compound, space group, case, method, remark, result
Hf2PdSi2, Immm, -, DFT-HSE06, -, lowest zone-center optical phonon frequency (negative if imaginary) 121.6 cm^-1
LaCoCd5, P4/mmm, on the lattice of LaCoIn5, DFT-r2SCAN, -, lowest zone-center optical phonon frequency (negative if imaginary) 30.55 cm^-1
tetragonal AlRh2La2Si, P4mm, at the lattice parameters of La2Co2AlSi, DFT-HSE06, -, lowest zone-center optical phonon frequency (negative if imaginary) 100.6 cm^-1
cubic Sc3CdN, Pm-3m, -, BLYP, -, lowest zone-center optical phonon frequency (negative if imaginary) 125.4 cm^-1
orthorhombic As2SiO5, Cmc2_1, -, DFT-r2SCAN, -, lowest zone-center optical phonon frequency (negative if imaginary) 57.88 cm^-1; average high-frequency dielectric constant 3.240; isotropically averaged refractive index n(λ → ∞) 1.800
ScAlO3, P21/m, -, DFT (LDA), -, lowest zone-center optical phonon frequency (negative if imaginary) 124.3 cm^-1
monoclinic SnCsFBr2, P2_1/m, at 6 GPa, DFT-HSE06, doubtful: two programs disagree under PBEsol, lowest zone-center optical phonon frequency (negative if imaginary) 47.76 cm^-1
orthorhombic In4As3Sb, Pmm2, -, DFT-r2SCAN, -, lowest zone-center optical phonon frequency (negative if imaginary) 43.46 cm^-1